DFT results

LiAgGa$_2$Te$_4$ in I-4 was studied in r2SCAN+SOC, where its calculated band gap equals 1.26 eV.

Within DFT-r2SCAN, ZrNi$_2$Sn in P6$_3$/mmc is found to have a room-temperature resistivity of 34.7 micro-ohm cm.